| crystal | space group | system | functional | result |
|---|---|---|---|---|
| VTe2 | P-3m1 | - | rVV10 | lowest zone-center optical phonon frequency (negative if imaginary) 97.95 cm^-1 |
| ZrTiS3Se | Cm | - | RPA@r2SCAN | ΔEf -1.57 eV per atom |
| Zn3Hg2SSe4 | R3m | - | r2SCAN+SOC | ΔEf -0.61 eV per atom |
| In5GaP2Bi4 | C2 | on the lattice of In5GaAs2Bi4 | rVV10 | calculated bandgap energy 0.00 eV |
| MgSeO4 | I-4 | - | MS0 | electron band mass 0.68 m₀ |
| HgCd3Sb4As4 | R3m | +4.5% biaxial strain in the (0001) plane, other dimensions held | r2SCAN meta-GGA | lowest zone-center optical phonon frequency (negative if imaginary) 29.74 cm^-1 |
| Al5P4Sb | R3m | - | DFT (PBEsol) | θD from elastic constants 429.5 K |
| PdVSi | P63/mmc | - | HSE06 hybrid DFT | atomic volume 14.2 Å³/atom |
| RhIr6Ti | Fm-3m | - | PBEsol+SOC | calculated bandgap energy 0.00 eV |
| PdAu4Sn | P-1 | - | DFT (PBEsol) | DOS within ~0.4 eV of EF 0.340 states/eV per atom; highest Γ-point phonon frequency of the simulation cell 149.7 cm^-1 |
| ZrCoZn | Imma | - | PET-OMat-S (machine-learned potential) | ΔEf -0.25 eV per atom |
| Sr2LaNbO6 | Fm-3m | - | optB88-vdW | ΔEf -3.27 eV per atom |